Simulation summary

Cu<sub>2</sub>MgGeSe<sub>4</sub> in No. 31 by r2SCAN+rVV10 -> magnetic moment 0.00 μB/atom
Pr<sub>2</sub>MgNiO<sub>6</sub> in No. 14 by r²SCAN (remark: 4f levels left out) -> theoretical least direct gap 1.75 eV
V<sub>6</sub>MoSe<sub>11</sub>S<sub>3</sub> in No. 146 by r2SCAN+D4 -> volume 20.1 Å³/atom
Be<sub>3</sub>BN<sub>3</sub> in No. 194 by r²SCAN -> density 2.48 g/cm³, energy above competing phases 178 meV/atom, cohesive energy 5.65 eV/atom
CsSnP in No. 186 by r²SCAN -> formation energy -0.42 eV/atom
(0001)-oriented Hf<sub>2</sub>Zr<sub>7</sub>N<sub>10</sub> surface in No. 166 by r²SCAN -> surface energy 0.48 J/m2
NdScSi in No. 139 by r2SCAN+rVV10 (remark: 4f moments left out) -> largest atomic moment 0.25 μB, magnetisation 0.16 T, size of the spin polarisation at Fermi level 43 %, lead of parallel spins over the best other order 13 meV per magnetic atom
K<sub>40</sub>Cu<sub>7</sub>AsO<sub>16</sub>Se<sub>8</sub> in No. 1 by HSEsol -> magnetic moment 0.00 μB/atom
(110)-oriented Sc<sub>7</sub>Ga(AsO<sub>4</sub>)<sub>8</sub> surface in No. 115 by r²SCAN -> surface energy 0.90 J/m2
cubic double perovskite Sr<sub>2</sub>AlSbO<sub>6</sub>, neutral O monovacancy by r²SCAN -> change of the net moment by a vacancy 0.00 μB
Sr<sub>5</sub>(PO<sub>4</sub>)<sub>3</sub>Cl (strontium chlorophosphate) in No. 176 by r2SCAN+U ΔSCF, scaled to measurement -> estimated energy of Eu²⁺'s lowest 4f-5d absorption 2.95 eV
AlSi23C23N in Pm by derived from HSE06, and from the study of doping limits (r2SCAN, against HSE06's band edges) -> span between the two doping limits 1.03 eV
(0001)-oriented BaAg<sub>35</sub> surface in No. 187 by r²SCAN -> surface energy 0.66 J/m2
Cu<sub>2</sub>InAlSe<sub>3</sub>S in No. 1 by r2SCAN+rVV10 -> formation energy -0.67 eV/atom
emplectite (BiCuS<sub>2</sub>) by GGA-PBEsol -> formation energy -0.32 eV/atom [experimental value: formation enthalpy = -138.2 kJ/mol (298 K, EMF)]
Ti<sub>2</sub>AuB in No. 63 by r²SCAN -> formation energy -0.65 eV/atom
CsNb<sub>30</sub>C<sub>15</sub>O<sub>6</sub> in No. 162 by r²SCAN -> formation energy -0.99 eV/atom
Na<sub>2</sub>Co<sub>5</sub>O<sub>10</sub> in No. 12 by r2SCAN+U+rVV10 -> largest atomic moment 1.07 μB, magnetisation 0.00 T, lead of parallel spins over the best other order -4 meV per magnetic atom
La2MoO6 in C2/c by r2SCAN+U, of the electrons alone, at long wavelengths -> birefringence 0.072, refractive index 2.089
(100)-oriented K<sub>17</sub>CuC<sub>18</sub>O<sub>18</sub>N<sub>18</sub> surface in No. 5 by r²SCAN -> surface energy 0.59 J/m2
Cr<sub>2</sub>Mo<sub>3</sub>O<sub>12</sub> (chromium molybdate) in No. 148 by r2SCAN+U -> theoretical least direct gap 3.02 eV
Ba<sub>4</sub>CuAgBi<sub>2</sub> in No. 123 by r2SCAN+rVV10 -> magnetic moment 0.00 μB/atom
Li<sub>2</sub>ZrN<sub>2</sub> (lithium zirconium nitride) in No. 164 by r²SCAN -> density 4.37 g/cm³, cohesive energy 5.00 eV/atom
MgHgGeTe<sub>4</sub> in No. 82, Ag interstitial defect by r2SCAN+rVV10 (remark: in a cell of 14 atoms) -> volume that one added Ag atom takes up 34.4 Å³
Ti<sub>5</sub>Ta<sub>2</sub>Si<sub>2</sub>N<sub>10</sub> in No. 164 by r²SCAN -> density 6.94 g/cm³, energy above competing phases 32 meV/atom, cohesive energy 6.69 eV/atom, states at Fermi level 0.21 per eV per atom
Ag<sub>2</sub>GaBO<sub>4</sub> in No. 82 by r2SCANh -> magnetic moment 0.00 μB/atom
B<sub>7</sub>C<sub>2</sub>N<sub>7</sub> in No. 8 by HSE -> theoretical band gap 3.19 eV
florenskyite (TiFeP) by r²SCAN -> formation energy -0.99 eV/atom
SrBi<sub>4</sub>Te<sub>4</sub> in No. 164 by r2SCAN+rVV10 -> volume 35.5 Å³/atom
CuZn<sub>2</sub>Al in No. 25 by r²SCAN -> bulk modulus 112 GPa
CsKCu2TeS in Pmmn by HSE -> theoretical band gap 2.47 eV
CsSc<sub>16</sub>N<sub>16</sub> in No. 139 by r²SCAN -> density 4.37 g/cm³, energy above competing phases 71 meV/atom, cohesive energy 6.34 eV/atom, states at Fermi level 0.08 per eV per atom